First-principles data

graphite (carbon) [P6₃/mmc, #194], nanosheet, 5L by rev-vdW-DF2 (remark: doubtful: differences from other cells or methods may come from unequal k-meshes, smearings or other settings) => cleaving energy 0.38 J m⁻²
MoN₂Ru [Pnnm, #58], (1 0 0) surface, d_slab = 9.9 Å by DFT-LDA => near-Fermi-level density of states (DOS, window half-width ≈ 0.2 eV) 0.662 states/eV per atom
AgAl₃ [R-3m, #166], (0 1 0) surface, d_slab = 5.8 Å by PET-OMat-S (machine-learned potential) => surface energy per unit area 0.83 J m⁻²
Hg₂S₂SeZn [P3m1, #156], (11-20) surface, d_slab = 10.4 Å by r2SCAN+D3(BJ)-ATM (remark: doubtful: it includes the strain energy of another functional's geometry) => surface energy per unit area 0.29 J m⁻²
PdSe₆Ta₂, nanosheet by GGA-PBEsol => near-Fermi-level density of states (DOS, window half-width ≈ 0.4 eV) 0.189 states/eV per atom
wurtzite aluminum antimonide [P6₃mc, #186], (10-10) surface, d_slab = 3.8 Å by GGA-PBEsol => electron affinity (EA) 3.42 eV [experiment: AlSb (zincblende, F-43m): electron affinity 3.53 eV (single crystal)]
CoNiRu [P3m1, #156] by GGA-PBE => lattice parameter along the a axis 2.591 Å, c-axis lattice parameter 6.215 Å
O₁₀Ta₃V [Pm, #6], fluorine-on-oxygen substitution (site 1 of 10), 2.5% F-doped by GGA-PBEsol => total spin moment per cell 1 μB, largest local magnetic moment (spin contribution) 0.315 μB